Computed values

Crystal  Symmetry  Case  Theory  Remark  Result
Tl  Fm-3m  r2SCAN structure  r2SCAN + SOC + Boltzmann transport with a constant mean free path  the same calculation in r2SCAN missed its lab check; the lattice has imaginary phonons at 295 K in one or more functionals  ordinary Hall coefficient for ωcτ ≪ 1 at 295 K (RH < 0 for electrons) 1.58 ×10⁻¹⁰ m³/C
Zr3In  Pm-3m  r2SCAN structure  HSE06 + Boltzmann transport with a constant relaxation time  the same calculation in r2SCAN missed its lab check on Hall coefficients for a constant mean free path  ordinary Hall coefficient for ωcτ ≪ 1 at 295 K (RH < 0 for electrons) 3.73 ×10⁻¹⁰ m³/C
orthorhombic RuAl6  Cmcm  after r2SCAN structural relaxation, unit cell with b < a < c  LAK + Boltzmann transport with a constant relaxation time  the same calculation in r2SCAN missed its lab check on Hall coefficients for a constant mean free path; a component's sign depends on the scattering that is assumed; so anisotropic that a polycrystal's value can lie far from the mean  ordinary Hall coefficient for B ∥ a and ωcτ ≪ 1 at 295 K (RH < 0 for electrons) 0.637 ×10⁻¹⁰ m³/C; ordinary low-field Hall coefficient RH for B ∥ b at 295 K (negative for electrons) 8.42 ×10⁻¹⁰ m³/C; 295 K low-field ordinary Hall coefficient (B along c, electrons negative, holes positive) 22.0 ×10⁻¹⁰ m³/C; directional mean of the ordinary Hall coefficient for ωcτ ≪ 1 at 295 K (RH < 0 for electrons) 10.3 ×10⁻¹⁰ m³/C
Ir2ZnB2  I4/mmm  r2SCAN structure  r2SCAN + Boltzmann transport with a constant mean free path  this method missed its lab check; the bands' parts of the mean Hall coefficient nearly cancel, so unequal scattering could change even its sign; so anisotropic that a polycrystal's value can lie far from the mean  ordinary Hall coefficient for B ∥ a and ωcτ ≪ 1 at 295 K (RH < 0 for electrons) 15.6 ×10⁻¹⁰ m³/C; 295 K low-field ordinary Hall coefficient (B along c, electrons negative, holes positive) -5.36 ×10⁻¹⁰ m³/C; directional mean of the ordinary Hall coefficient for ωcτ ≪ 1 at 295 K (RH < 0 for electrons) 8.62 ×10⁻¹⁰ m³/C
tetragonal LaRu2Ge2  I4/mmm  r²SCAN geometry  r2SCAN + SOC + Boltzmann transport with a constant relaxation time  the same calculation in r2SCAN missed its lab check on Hall coefficients for a constant mean free path; so anisotropic that a polycrystal's value can lie far from the mean  ordinary Hall coefficient for B ∥ a and ωcτ ≪ 1 at 295 K (RH < 0 for electrons) 3.95 ×10⁻¹⁰ m³/C; 295 K low-field ordinary Hall coefficient (B along c, electrons negative, holes positive) 3.90 ×10⁻¹⁰ m³/C; directional mean of the ordinary Hall coefficient for ωcτ ≪ 1 at 295 K (RH < 0 for electrons) 3.93 ×10⁻¹⁰ m³/C
Pt5InAs  P4/mmm  r2SCAN structure  r2SCAN + SOC + Boltzmann transport with a constant mean free path  the same calculation in r2SCAN missed its lab check; a component's sign depends on the scattering that is assumed  ordinary Hall coefficient for B ∥ a and ωcτ ≪ 1 at 295 K (RH < 0 for electrons) -1.85 ×10⁻¹⁰ m³/C; 295 K low-field ordinary Hall coefficient (B along c, electrons negative, holes positive) 1.33 ×10⁻¹⁰ m³/C; directional mean of the ordinary Hall coefficient for ωcτ ≪ 1 at 295 K (RH < 0 for electrons) -0.790 ×10⁻¹⁰ m³/C
Rh2MoO6  P42/mnm  r2SCAN structure  r2SCAN + SOC + Boltzmann transport with a constant mean free path  the same calculation in r2SCAN missed its lab check; it has a gap, or nearly one, in some functional, so may be no metal; the mean Hall coefficient's sign depends on the scattering that is assumed  ordinary Hall coefficient for B ∥ a and ωcτ ≪ 1 at 295 K (RH < 0 for electrons) 16.8 ×10⁻¹⁰ m³/C; 295 K low-field ordinary Hall coefficient (B along c, electrons negative, holes positive) -3.27 ×10⁻¹⁰ m³/C; directional mean of the ordinary Hall coefficient for ωcτ ≪ 1 at 295 K (RH < 0 for electrons) 10.1 ×10⁻¹⁰ m³/C
YZnGa  P63/mmc  r2SCAN structure  HSE06 + Boltzmann transport with a constant mean free path  the same calculation in r2SCAN missed its lab check; a component's sign depends on the scattering that is assumed  ordinary Hall coefficient for B ∥ a and ωcτ ≪ 1 at 295 K (RH < 0 for electrons) 1.13 ×10⁻¹⁰ m³/C; 295 K low-field ordinary Hall coefficient (B along c, electrons negative, holes positive) -0.965 ×10⁻¹⁰ m³/C; directional mean of the ordinary Hall coefficient for ωcτ ≪ 1 at 295 K (RH < 0 for electrons) 0.433 ×10⁻¹⁰ m³/C
antiperovskite Y3TlC  -  r²SCAN geometry  HSE06 + Boltzmann transport with a constant relaxation time  the same calculation in r2SCAN missed its lab check on Hall coefficients for a constant mean free path; its Fermi surface is small, so slight doping could change this greatly  ordinary Hall coefficient for ωcτ ≪ 1 at 295 K (RH < 0 for electrons) -231 ×10⁻¹⁰ m³/C
L12 ScGa3  Pm-3m  r2SCAN structure  PBEsol + Boltzmann transport with a constant relaxation time  the same calculation in r2SCAN missed its lab check on Hall coefficients for a constant mean free path  ordinary Hall coefficient for ωcτ ≪ 1 at 295 K (RH < 0 for electrons) -2.80 ×10⁻¹⁰ m³/C
monoclinic divanadium hydride (V2H)  C2/m  after r2SCAN structural relaxation, unit cell with b < a < c  HSE06 + Boltzmann transport with a constant relaxation time  the same calculation in r2SCAN missed its lab check on Hall coefficients for a constant mean free path; the lattice has imaginary phonons at 295 K in one or more functionals  directional mean of the ordinary Hall coefficient for ωcτ ≪ 1 at 295 K (RH < 0 for electrons) 1.41 ×10⁻¹⁰ m³/C
cubic ZrCu4Ag  F-43m  r²SCAN geometry  HSE06 + Boltzmann transport with a constant relaxation time  the same calculation in r2SCAN missed its lab check on Hall coefficients for a constant mean free path; the mean Hall coefficient's sign depends on the scattering that is assumed  ordinary Hall coefficient for ωcτ ≪ 1 at 295 K (RH < 0 for electrons) -1.51 ×10⁻¹⁰ m³/C
monoclinic Re3P4  C2/m  relaxed using the r2SCAN functional, b the shortest axis and a the longest  r2SCAN + SOC + Boltzmann transport with a constant mean free path  the same calculation in r2SCAN missed its lab check; the mean Hall coefficient's sign depends on the scattering that is assumed; so anisotropic that a polycrystal's value can lie far from the mean  directional mean of the ordinary Hall coefficient for ωcτ ≪ 1 at 295 K (RH < 0 for electrons) 0.045 ×10⁻¹⁰ m³/C
Ta  Im-3m  r2SCAN structure  LAK + Boltzmann transport with a constant relaxation time  the same calculation in r2SCAN missed its lab check on Hall coefficients for a constant mean free path  ordinary Hall coefficient for ωcτ ≪ 1 at 295 K (RH < 0 for electrons) 0.745 ×10⁻¹⁰ m³/C
orthorhombic Ti3Pt5  Ibam  relaxed using the r2SCAN functional, a the shortest axis and b the longest  r2SCAN + SOC + Boltzmann transport with a constant relaxation time  the same calculation in r2SCAN missed its lab check on Hall coefficients for a constant mean free path  ordinary Hall coefficient for B ∥ a and ωcτ ≪ 1 at 295 K (RH < 0 for electrons) 3.59 ×10⁻¹⁰ m³/C; ordinary low-field Hall coefficient RH for B ∥ b at 295 K (negative for electrons) -1.36 ×10⁻¹⁰ m³/C; 295 K low-field ordinary Hall coefficient (B along c, electrons negative, holes positive) 6.53 ×10⁻¹⁰ m³/C; directional mean of the ordinary Hall coefficient for ωcτ ≪ 1 at 295 K (RH < 0 for electrons) 2.92 ×10⁻¹⁰ m³/C
LaCu2Si2  I4/mmm  r2SCAN structure  LAK + Boltzmann transport with a constant relaxation time  the same calculation in r2SCAN missed its lab check on Hall coefficients for a constant mean free path  ordinary Hall coefficient for B ∥ a and ωcτ ≪ 1 at 295 K (RH < 0 for electrons) 3.16 ×10⁻¹⁰ m³/C; 295 K low-field ordinary Hall coefficient (B along c, electrons negative, holes positive) 1.08 ×10⁻¹⁰ m³/C; directional mean of the ordinary Hall coefficient for ωcτ ≪ 1 at 295 K (RH < 0 for electrons) 2.47 ×10⁻¹⁰ m³/C
hexagonal ScNiSn  P-62m  r²SCAN geometry  LAK + Boltzmann transport with a constant mean free path  the same calculation in r2SCAN missed its lab check; so anisotropic that a polycrystal's value can lie far from the mean; numerically unsure, as it hardly conducts in one direction  ordinary Hall coefficient for B ∥ a and ωcτ ≪ 1 at 295 K (RH < 0 for electrons) 1.49 ×10⁻¹⁰ m³/C; 295 K low-field ordinary Hall coefficient (B along c, electrons negative, holes positive) 57.4 ×10⁻¹⁰ m³/C; directional mean of the ordinary Hall coefficient for ωcτ ≪ 1 at 295 K (RH < 0 for electrons) 20.1 ×10⁻¹⁰ m³/C
Ni4Au2Si7  C2/m  r2SCAN structure, axes b < c < a  LAK + Boltzmann transport with a constant relaxation time  the same calculation in r2SCAN missed its lab check on Hall coefficients for a constant mean free path; so anisotropic that a polycrystal's value can lie far from the mean  directional mean of the ordinary Hall coefficient for ωcτ ≪ 1 at 295 K (RH < 0 for electrons) 8.17 ×10⁻¹⁰ m³/C
orthorhombic LuNiAl2  Cmcm  relaxed using the r2SCAN functional, a the shortest axis and b the longest  LAK + Boltzmann transport with a constant mean free path  the same calculation in r2SCAN missed its lab check; a component's sign depends on the scattering that is assumed; so anisotropic that a polycrystal's value can lie far from the mean  ordinary Hall coefficient for B ∥ a and ωcτ ≪ 1 at 295 K (RH < 0 for electrons) 1.49 ×10⁻¹⁰ m³/C; ordinary low-field Hall coefficient RH for B ∥ b at 295 K (negative for electrons) 4.36 ×10⁻¹⁰ m³/C; 295 K low-field ordinary Hall coefficient (B along c, electrons negative, holes positive) 2.42 ×10⁻¹⁰ m³/C; directional mean of the ordinary Hall coefficient for ωcτ ≪ 1 at 295 K (RH < 0 for electrons) 2.76 ×10⁻¹⁰ m³/C
epsilon-HfH2  I4/mmm  r2SCAN structure  r2SCAN + Boltzmann transport with a constant relaxation time  this method missed its lab check on Hall coefficients for a constant mean free path  ordinary Hall coefficient for B ∥ a and ωcτ ≪ 1 at 295 K (RH < 0 for electrons) -5.33 ×10⁻¹⁰ m³/C; 295 K low-field ordinary Hall coefficient (B along c, electrons negative, holes positive) -11.3 ×10⁻¹⁰ m³/C; directional mean of the ordinary Hall coefficient for ωcτ ≪ 1 at 295 K (RH < 0 for electrons) -7.30 ×10⁻¹⁰ m³/C
antiperovskite Ti3InC  -  r²SCAN geometry  r2SCAN + Boltzmann transport with a constant mean free path  this method missed its lab check  ordinary Hall coefficient for ωcτ ≪ 1 at 295 K (RH < 0 for electrons) 2.23 ×10⁻¹⁰ m³/C
orthorhombic TaCoSi  Pnma  after r2SCAN structural relaxation, unit cell with b < a < c  r2SCAN + Boltzmann transport with a constant relaxation time  this method missed its lab check on Hall coefficients for a constant mean free path; the mean Hall coefficient's sign depends on the scattering that is assumed  ordinary Hall coefficient for B ∥ a and ωcτ ≪ 1 at 295 K (RH < 0 for electrons) -39.9 ×10⁻¹⁰ m³/C; ordinary low-field Hall coefficient RH for B ∥ b at 295 K (negative for electrons) 0.111 ×10⁻¹⁰ m³/C; 295 K low-field ordinary Hall coefficient (B along c, electrons negative, holes positive) -5.75 ×10⁻¹⁰ m³/C; directional mean of the ordinary Hall coefficient for ωcτ ≪ 1 at 295 K (RH < 0 for electrons) -15.2 ×10⁻¹⁰ m³/C
orthorhombic TiNiGe  Pnma  after r2SCAN structural relaxation, unit cell with b < a < c  r2SCAN + SOC + Boltzmann transport with a constant relaxation time  the same calculation in r2SCAN missed its lab check on Hall coefficients for a constant mean free path; so anisotropic that a polycrystal's value can lie far from the mean  ordinary Hall coefficient for B ∥ a and ωcτ ≪ 1 at 295 K (RH < 0 for electrons) -153 ×10⁻¹⁰ m³/C; ordinary low-field Hall coefficient RH for B ∥ b at 295 K (negative for electrons) 51.8 ×10⁻¹⁰ m³/C; 295 K low-field ordinary Hall coefficient (B along c, electrons negative, holes positive) 55.6 ×10⁻¹⁰ m³/C; directional mean of the ordinary Hall coefficient for ωcτ ≪ 1 at 295 K (RH < 0 for electrons) -15.3 ×10⁻¹⁰ m³/C
CsCl-type LaAg  -  r²SCAN geometry  LAK + Boltzmann transport with a constant relaxation time  the same calculation in r2SCAN missed its lab check on Hall coefficients for a constant mean free path; the lattice has imaginary phonons at 295 K in one or more functionals  ordinary Hall coefficient for ωcτ ≪ 1 at 295 K (RH < 0 for electrons) 1.20 ×10⁻¹⁰ m³/C
Ti2Ni2In  P42/mnm  r2SCAN structure  r2SCAN + SOC + Boltzmann transport with a constant mean free path  the same calculation in r2SCAN missed its lab check; so anisotropic that a polycrystal's value can lie far from the mean  ordinary Hall coefficient for B ∥ a and ωcτ ≪ 1 at 295 K (RH < 0 for electrons) 4.60 ×10⁻¹⁰ m³/C; 295 K low-field ordinary Hall coefficient (B along c, electrons negative, holes positive) 6.10 ×10⁻¹⁰ m³/C; directional mean of the ordinary Hall coefficient for ωcτ ≪ 1 at 295 K (RH < 0 for electrons) 5.10 ×10⁻¹⁰ m³/C
Al2Ti  Cmmm  r2SCAN structure, axes a < c < b  HSE06 + Boltzmann transport with a constant relaxation time  the same calculation in r2SCAN missed its lab check on Hall coefficients for a constant mean free path  ordinary Hall coefficient for B ∥ a and ωcτ ≪ 1 at 295 K (RH < 0 for electrons) -3.41 ×10⁻¹⁰ m³/C; ordinary low-field Hall coefficient RH for B ∥ b at 295 K (negative for electrons) 0.766 ×10⁻¹⁰ m³/C; 295 K low-field ordinary Hall coefficient (B along c, electrons negative, holes positive) 1.45 ×10⁻¹⁰ m³/C; directional mean of the ordinary Hall coefficient for ωcτ ≪ 1 at 295 K (RH < 0 for electrons) -0.398 ×10⁻¹⁰ m³/C
rhombohedral Hf2Be17  R-3m  r²SCAN geometry  HSE06 + Boltzmann transport with a constant mean free path  the same calculation in r2SCAN missed its lab check  ordinary Hall coefficient for B ∥ a and ωcτ ≪ 1 at 295 K (RH < 0 for electrons) 3.29 ×10⁻¹⁰ m³/C; 295 K low-field ordinary Hall coefficient (B along c, electrons negative, holes positive) 1.95 ×10⁻¹⁰ m³/C; directional mean of the ordinary Hall coefficient for ωcτ ≪ 1 at 295 K (RH < 0 for electrons) 2.84 ×10⁻¹⁰ m³/C
orthorhombic Ca4Ni4Ge3  Cmcm  r²SCAN geometry, a < b < c setting  PBEsol + Boltzmann transport with a constant mean free path  the same calculation in r2SCAN missed its lab check; so anisotropic that a polycrystal's value can lie far from the mean  ordinary Hall coefficient for B ∥ a and ωcτ ≪ 1 at 295 K (RH < 0 for electrons) -21.5 ×10⁻¹⁰ m³/C; ordinary low-field Hall coefficient RH for B ∥ b at 295 K (negative for electrons) 0.304 ×10⁻¹⁰ m³/C; 295 K low-field ordinary Hall coefficient (B along c, electrons negative, holes positive) 6.38 ×10⁻¹⁰ m³/C; directional mean of the ordinary Hall coefficient for ωcτ ≪ 1 at 295 K (RH < 0 for electrons) -4.93 ×10⁻¹⁰ m³/C
cubic YMgCu4  F-43m  r²SCAN geometry  r2SCAN + Boltzmann transport with a constant mean free path  this method missed its lab check  ordinary Hall coefficient for ωcτ ≪ 1 at 295 K (RH < 0 for electrons) -0.773 ×10⁻¹⁰ m³/C
B2 YIn  Pm-3m  -  PBEsol + Boltzmann transport with electron-phonon scattering  the same calculation in r2SCAN missed its lab check on Hall coefficients for a constant mean free path  ordinary Hall coefficient for ωcτ ≪ 1 at 295 K (RH < 0 for electrons) -10.2 ×10⁻¹⁰ m³/C; phonon-limited μH(295 K) 37 cm²/(V s)
cubic Li2RhGa  F-43m  r²SCAN geometry  HSE06 + Boltzmann transport with a constant relaxation time  the same calculation in r2SCAN missed its lab check on Hall coefficients for a constant mean free path; the mean Hall coefficient's sign depends on the scattering that is assumed  ordinary Hall coefficient for ωcτ ≪ 1 at 295 K (RH < 0 for electrons) 0.200 ×10⁻¹⁰ m³/C
orthorhombic Ti2Sn3  Cmce  relaxed using the r2SCAN functional, a the shortest axis and b the longest  LAK + Boltzmann transport with a constant relaxation time  the same calculation in r2SCAN missed its lab check on Hall coefficients for a constant mean free path; the mean Hall coefficient's sign depends on the scattering that is assumed; so anisotropic that a polycrystal's value can lie far from the mean  ordinary Hall coefficient for B ∥ a and ωcτ ≪ 1 at 295 K (RH < 0 for electrons) -2.57 ×10⁻¹⁰ m³/C; ordinary low-field Hall coefficient RH for B ∥ b at 295 K (negative for electrons) -2.25 ×10⁻¹⁰ m³/C; 295 K low-field ordinary Hall coefficient (B along c, electrons negative, holes positive) -14.3 ×10⁻¹⁰ m³/C; directional mean of the ordinary Hall coefficient for ωcτ ≪ 1 at 295 K (RH < 0 for electrons) -6.36 ×10⁻¹⁰ m³/C